DFT results

abstraction reaction CoCl2 + H → CoCl + HCl in the gas phase by ωB97X-D3(BJ) → Hirshfeld atomic charge of cobalt in product 1 0.31 e, length of the newly formed H–Cl bond in the second product 1.28 Å, Mayer bond order of the new H-Cl bond in the second product 0.99